formula	space group	case	method	remark	result	observed
In2CuLa	#63	-	LDA	-	electronic density of states near the Fermi level (within about 0.2 eV) 0.493 states/eV per atom	-
Co2Ir2Ru	-	(0001) surface slab, ≈10-Å-thick layer with the outermost Ir substituted by Cu, indices in the ordered crystal's lattice basis	optB86b-vdW	-	calculated band gap 0.0 eV	-
MnScS2	#123	-	PBEsol	-	compression modulus 83 GPa	-
Au6La	#15	-	PBEsol	-	softest optical mode frequency at q = 0 (negative if unstable) 29.09 cm^-1	-
Pd4Ru2Os	#12	-	PBEsol	-	cell volume per atom 14 Å3/atom	-
RhRu4Ti5	#123	-	HSE12	-	electronic density of states near the Fermi level (within about 0.2 eV) 0.254 states/eV per atom	-
Ba2CaRuFe2O9	P-3m1	-	r²SCAN	-	net magnetization 0.8 μB/atom	-
Pt5Mo	#65	-	EAM (force field)	-	Hill shear modulus 51.68 GPa; E_VRH 144.9 GPa; polycrystalline Poisson's ratio ν (Hill average) 0.402; polycrystalline longitudinal sound velocity 4.020 km/s; speed of sound (shear waves, polycrystal) 1.628 km/s; elastic Debye temperature θD 221.5 K	-
TiDyGe	-	(001) surface slab, roughly 8 Å in thickness, outermost Dy sites occupied by Sc	HSEsol	-	electronic density of states near the Fermi level (within about 0.2 eV) 0.264 states/eV per atom; degree of spin polarisation around EF 46.06 %; largest single-site spin moment (m_max) 0.766 Bohr magnetons	-
Pt3Ru4	#139	-	BEEF-vdW	-	electronic density of states near the Fermi level (within about 0.2 eV) 0.880 states/eV per atom	-
Zn2HgS2Se (11-20)	#160	3.9 Å slab	vdW-DF3-opt1	-	ionisation energy 6.1 eV	-
Zr4Se3Te5	#6	nanosheet, layer count 2	r2SCAN+SOC	-	WF 5.0 eV	-
GaAg2BO4	#82	-	HSE06	-	electron band mass 0.34 m_e	-
MgGaAlS3Te	P1	-	PBEsol	-	speed of sound (shear waves, polycrystal) 2.372 km/s; elastic Debye temperature θD 272.0 K	-
Ti2TeSe6	C2/m	-	rVV10	without LO-TO splitting	ω_max(Γ) 264 cm^-1	-
V	Im-3m	(10-11) surface, 10.2 Å film	HISS	doubtful: it includes the strain energy of another functional's geometry	E_surf 2.7 J/m^2	V (bcc, Im-3m): mean surface energy = 2.5 J/m²